Within GGA-PBEsol, Si substituting for Co at the coincidence interface of B20 CoSi(001) with Ta-terminated WC-type TaN(0001) (one antisite atom per 1.54 nm², matched at 8:21 surface cells, rotated by 0°, TaN strained by -0.5% and -1.5%) (remark: the same calculation in r2SCAN missed its lab check; an idealized interface, with no sites tried inside the TaN; the interface was relaxed in a higher electronic state; the conductor would break within itself first) is found to have a per-antisite change in the ideal work of separation (Rice–Wang), CoSi fracture surface, negative if embrittling of -0.80 eV.

silicon substituted for nickel at the Σ11 (113)[11̄0] symmetrical tilt grain boundary in fluorite-structured NiSi₂ (one antisite atom per 0.72 nm²) was studied in GGA-PBEsol (remark: not checked against measurements), where its antisite-induced change in the ideal work of separation, per antisite atom, in the Rice-Wang model (negative if cohesion is weakened), antisite atom at the lowest-energy site on either fracture surface equals -1.11 eV.

Within r²SCAN, Mo occupying Si sites at the coincidence-lattice interface of tetragonal MoSi₂(110) against N-terminated TaN(0001) (WC structure) (one antisite atom per 0.71 nm², matched at 4:9 surface cells, rotated by 0.1°, TaN strained by 2.8% and 2.5%) (remark: this method missed its lab check; an idealized interface, with no sites tried inside the TaN; the host has moments that may be an artifact; the fracture surfaces are metastable) is found to have a per-antisite change in the ideal work of separation (Rice–Wang), MoSi₂ fracture surface, negative if embrittling of -0.49 eV and an areal change in work of separation, antisite atom on the MoSi₂ fracture surface of -0.11 J m-2.

Within GGA-PBEsol, Si substituting for Mo at the coincidence interface of tetragonal MoSi2(110) with TiN(001) (one antisite atom per 1.06 nm², matched at 6:12 surface cells, rotated by 1.7°, TiN strained by 2.7% and -3.8%) (remark: the same calculation in r2SCAN missed its lab check; an idealized interface, with no sites tried inside the TiN) is found to have a per-antisite change in the ideal work of separation (Rice–Wang), TiN fracture surface, negative if embrittling of 0.37 eV.